Calculated properties

Q: What does DD-RSH-CAM give for Li on the Zr site (Li_{Zr}) in Pb2ZrTiO6 (R3m)?
A: The transition level (0/−3) above Ev is 1.12 eV and the transition level (0/−3) below Ec is 3.29 eV.

Q: What does PBEsol ΔSCF on r²SCAN geometries give for a Ti atom (bonded to 1 C at 2.12 Å, 1 Cl at 2.43 Å, 4 Al at 2.64 to 3.09 Å and 1 Hf at 3.24 Å; bonded to the added Cl; in the electrode's outer plane) at Cl on O's site (2.2 Å into the monoclinic HfO2(001) from the electrode's outer plane) in a stack of monoclinic HfO2(001) film with Ti3AlC(001) top and bottom electrodes (remark: atoms' shifts narrowly missed their lab check; one small model of the interface; the stack's own moments are left out)?
A: The Ti 2p CLS vs. the same atom with the defect absent is -0.40 eV, the initial-state component of the Ti 2p CLS vs. the same atom in the defect-free cell is -0.42 eV and the screening part of the defect-induced Ti 2p core-level shift (same atom, with vs. without the defect) is 0.02 eV.

Q: What does DFT (r2SCAN) give for Sn at the Ir(111)/3C-SiC(111) coincidence interface with Si-terminated SiC (one solute per 0.77 nm² of interface, lattice-matched at 4:3 surface cells with a 30° twist, mismatch strain of 1.9% and 1.9% taken up by SiC) (remark: not checked against measurements; an idealized interface, with no sites tried inside the SiC)?
A: The E_seg at the most favorable segregation site, relative to a substitutional site in bulk Ir (negative if bound) is -0.72 eV.

Q: What does LAK + Landauer transport give for Mg at the Σ3(111)[1-10] coherent twin boundary in fcc Cu (occupying Cu lattice sites, 3.01 solutes per nm²) (remark: the same calculation in r2SCAN missed its lab check on pure metals' clean boundaries; the solute hardly binds there; the solute's site lies off the boundary plane; may not be converged)?
A: The ΔγGB (specific resistance change from the clean GB) is 0.0159 fΩ m², the specific resistance is 0.0416 fΩ m², the average reflection probability R is 4.43 % and the G/A (Landauer) is 1.066 ×10¹⁵ S/m².

Q: What does hybrid DFT (HSE06) give for interstitial hydrogen near the interfaces of SiO2 with the two polar faces of Al0.25Ga0.75N (2.6 Å from interface 2 toward the Al0.25Ga0.75N bulk, N-polar Al0.25Ga0.75N(000-1) in contact with SiO2, +1 charge state bonded to 1 N, -1 charge state bonded to 3 Al) (remark: one site in one model)?
A: The total spin magnetization in charge state +1 is 0.00 μ_B, the H–N bond length, the shortest bond of the H atom, in charge state +1 is 1.013 Å and the net atomic charge on the H atom from IAO population analysis, charge state +1 is 0.25 e.

Task: estimate the r²SCAN+rVV10//rev-vdW-DF2 result for the reaction 2 Ni(iPr-dad)2(g) + 9/2 [AlH(CH3)2]2(g) → Ni2Al3(s) + 6 AlH2(CH3)(g) + 12 CH3CCH(g) + 8 HCN(g) + 41/2 H2(g) (iPr-dad: 1,4-diisopropyl-1,4-diazabutadiene) (remark: this method missed its lab check, putting depositions too far uphill).
Answer: electronic energy of reaction 54.20 eV, free energy of reaction, ΔGr, at 200 °C and a partial pressure of 1 bar for each gas 19.94 eV, free energy of reaction, ΔGr, at 300 °C and a partial pressure of 1 bar for each gas 14.09 eV and free energy of reaction, ΔGr, at 400 °C and a partial pressure of 1 bar for each gas 8.23 eV

Task: estimate the DFT (r2SCAN) result for H interstitial defect in the vicinity of the orthorhombic HfO2(100)/a-SiO2 interface (interface 2, 4.0 Å deep in orthorhombic HfO2, binds 1 O when in charge state +1 and 3 Hf when in charge state -1) (remark: one site in one model; the same calculation in HSE06 missed its lab check).
Answer: position of the +1/-1 level above the valence-band top of orthorhombic HfO2 3.17 eV

Task: estimate the DFT (r2SCAN) result for an O atom (bonded to 2 Ga and 2 Zn; 2.83 Å from the defect) at an O vacancy with one H 2.1 Å away (charge -1; as H on metal; the missing O was bonded to 2 Ga and 1 Zn; the metals nearest to the vacant site are Ga at 1.6 Å, Zn at 1.9 Å, Ga at 1.9 Å, Ga at 2.7 Å and Zn at 3.4 Å) in amorphous multicomponent oxide with In, Ga and Zn cations in a mole ratio of 2:1:1 (remark: such values missed their lab check; a learned potential made the glass; it may ionize in a larger cell; metals trap two of the electrons, and in HSE06 such forms are almost never as stable as charge +1).
Answer: ¹⁷O C_Q 2.82 MHz and EFG tensor asymmetry 0.39

Task: estimate the r²SCAN on r²SCAN+rVV10 geometries result for the reaction Al-O + H2S → Al-SH + H-O of one molecule with one Al-O bond in a-LaAlO3 (lowest among the bonds of this kind examined) (remark: the same calculation in r2SCAN+rVV10 missed its lab check on reaction energies; a learned potential made the glass; the search is unsure in glasses with a metal; the attacked bond doesn't fully break; includes a lasting rearrangement of the glass).
Answer: reaction energy ΔE referenced to the isolated molecule and the bare glass, negative if favorable 0.49 eV

Q: What does optB88-vdW//rev-vdW-DF2 give for bond scission SiH4* → SiH3* + H* on Ni/Si-terminated NiSi(111) bearing 1.9 coadsorbed dimethylaminopropoxide (dmap) per nm² (1.54 nm² cell, dmap: 1-dimethylamino-2-propoxide) (remark: the same calculation in rev-vdW-DF2 missed its lab check on clean surfaces' barriers; the layer rearranges into a lower form than its reference; the layer has a lower arrangement that the search missed)?
A: The reverse reaction barrier with respect to separately adsorbed products is 1.52 eV.

Q: What does binary-encounter-Bethe (BEB) theory on Hartree-Fock orbitals with an ωB97M-V threshold give for gaseous GaF3(SMe2) (name: (dimethyl sulfide)trifluorogallium) (remark: this method missed its lab check)?
A: The peak electron-impact TICS is 13.1 Å².

Task: estimate the r²SCAN+rVV10 result for a polar Pca2_1 HfO2(001) slab between the (110) faces of two molybdenum electrodes shorted together (8 cation planes thick, bcc Mo strained to fit the film, abrupt single-domain model, polarization counted from cubic fluorite, with 1/2 O added and 1/2 H added for each outermost cation at its top interface, polarized away from the top interface, planes counted from the interface that the polarization points away from) (remark: not checked against measurements).
Answer: layer-projected DOS at the Fermi energy, cation layer 1 0.024 per eV per cation, layer-projected DOS at the Fermi energy, cation layer 2 0.0015 per eV per cation, layer-projected DOS at the Fermi energy, cation layer 3 9.2e-05 per eV per cation, layer-projected DOS at the Fermi energy, cation layer 4 9.4e-06 per eV per cation, layer-projected DOS at the Fermi energy, cation layer 5 3.6e-05 per eV per cation and layer-projected DOS at the Fermi energy, cation layer 6 0.00051 per eV per cation

Task: estimate the DFT (r2SCAN) result for a Zn atom (bonded to 5 O at 1.96 to 2.30 Å) in amorphous Ga-Zn-O with Ga:Zn = 1:2 (defect-free, melt-quenched sample 3) (remark: such values missed their lab check; a learned potential made the glass).
Answer: ⁶⁷Zn NMR quadrupolar coupling parameter C_Q 20.0 MHz and EFG tensor asymmetry 0.59

Task: estimate the B3LYP-D4/C-PCM with no outer waters result for aqueous [Co(H3SiO4)2(H2O)4]⁺ (octahedral, singlet, ligand bound by 2 O, protonated at O ×6; ligand, in any protonation state: silicate).
Answer: oxygen–hydrogen bond length for the most positive hydrogen 0.974 Å, zero-point energy 529.5 kJ mol⁻¹ and coordination number of the Co center 6

Task: estimate the rev-vdW-DF2 result for the band of the Si-H stretch of SiH2 bonded to C and Ge (2 modes per cell) at the reacting site after the step SiH3CH3(g) → SiH2CH3* + H* (at the two atoms of one dimer (bare Ge and bare Ge)) on clean Ge(001)-(2×1) surface (2.6 nm² per periodic cell) (remark: the product may have lower forms).
Answer: mean length of the bonds involved in the stretch 1.500 Å

Q: What does r²SCAN+rVV10 give for the reaction Si-O + NH3 → Si-NH2 + H-O of one molecule with one Si-O bond in a-CaMgSi2O6 (at one 1.65 Å bond selected for low product energy, attacked Si coordinated by 4 O, leaving O by 1 Si and 2 Mg, its other bonds at 113° and 125° to the breaking bond) (remark: barely checked against measurements; a learned potential made the glass; other bonds change too; probably about 0.2 eV too low, to judge by coupled cluster on molecules; the search is unsure in glasses with a metal; includes the molecule's move from another atom, where it may react more easily)?
A: The ΔE‡ relative to the molecule's lowest minimum beside the bond is 2.27 eV.

Task: estimate the hybrid DFT (HSE06) result for Ti on the Zr site (Ti_{Zr}) in m-ZrO2 (total spin moment of 0 μB in the 0 charge state and 1 μB in the -1 charge state).
Answer: acceptor level (0/−1) above Ev 3.73 eV and acceptor level (0/−1) below Ec 1.56 eV

Task: estimate the PBEsol on HSE06 geometries result for B on the Mg site adjacent to a vacancy on the O sublattice (B_{Mg}–V_{O}) in rock-salt MgO (charge +2, spin 1/2, about Cs symmetry, nucleus: Mg with 5 O at 2.03 to 2.10 Å, with the most spin) (remark: the isotropic part lacks core polarization).
Answer: ²⁵Mg Fermi contact term a_iso -19.3 MHz and ²⁵Mg axial hyperfine parameter b (A∥ = a + 2b) -1.73 MHz

Task: estimate the DFT (LDA) result for ZrO2 in the tetragonal P42/nmc structure with 1.56% N and 1.56% H on the anion sublattice (relaxed lattice, Zr32O62NH simulation cell) (remark: the same calculation in r2SCAN+rVV10 missed its lab check).
Answer: relative energy with respect to the ferroelectric Pca2_1 phase 8.0 meV per formula unit

Task: estimate the RPBE result for ordered Sb-for-P substitution (1 per 8 P sites) in InP (F-43m) (charge-neutral In8P7Sb cell with F-43m symmetry, under [111] uniaxial tensile stress, remaining stresses zero) (remark: not checked against measurements; earlier instabilities weren't tested).
Answer: tensile σ_ideal (first true-stress peak) 8.17 GPa, engineering tensile strain at peak stress 14 % and ideal tensile strength change (σ_alloy − σ_host)/σ_host -12.1 %

Task: estimate the hybrid DFT (HSE06) result for Al on the Si site adjacent to B on the C site (Al_{Si}–B_{C}) in 4H-SiC (P63mc) (4H polytype, charge -1, spin 1/2, on the hexagonal site of Si and the quasi-cubic site of C, about Cs symmetry, nucleus: B with 3 Si at 1.91 Å and 1 Al at 2.12 Å, part of the defect and with the most spin) (remark: in a test radical the isotropic part was over 25% off the all-electron value).
Answer: A(¹¹B) principal value (smallest in magnitude) -11.1 MHz, principal ¹¹B hyperfine coupling constant with the second-largest absolute value -11.5 MHz, largest-magnitude principal value of the ¹¹B hyperfine tensor 82.1 MHz and core-polarization contribution to the ¹¹B isotropic hyperfine coupling constant -40.9 MHz

Task: estimate the ωB97M-V with measured sublimation enthalpies result for the reaction WCl5(g) + 5 HI(g) → W(s) + 5/2 I2(g) + 5 HCl(g) (remark: this method missed its lab check).
Answer: ΔH_298K for the reaction 0.21 eV

Q: What does r²SCAN+rVV10//rev-vdW-DF2 give for the reaction Ir(hfac)(CO)2(g) → 5/6 IrF6(s) + 1/6 Ir(s) + 5 C(s) + 2 CO2(g) + HF(g) (hfac: hexafluoroacetylacetonate) (remark: this method missed its lab check, putting depositions too far uphill)?
A: The electronic energy of reaction is -0.62 eV, the free energy of reaction, ΔGr, at 200 °C and a partial pressure of 1 bar for each gas is -1.82 eV, the free energy of reaction, ΔGr, at 300 °C and a partial pressure of 1 bar for each gas is -2.05 eV and the free energy of reaction, ΔGr, at 400 °C and a partial pressure of 1 bar for each gas is -2.28 eV.

Q: What does ωB97M-V//ωB97X-D3(BJ) give for the gas-phase ligand-exchange reaction MoH(O)2F + SiH4 → MoH2(O)2 + SiH3F (remark: not checked against measurements)?
A: The ΔH of reaction at 298 K is 25.8 kJ mol⁻¹, the ΔG_rxn (100 °C, 1 bar) is 23.5 kJ mol⁻¹, the ΔG_rxn (200 °C, 1 bar) is 23.0 kJ mol⁻¹, the ΔG_rxn (300 °C, 1 bar) is 22.5 kJ mol⁻¹ and the ΔG_rxn (400 °C, 1 bar) is 22.1 kJ mol⁻¹.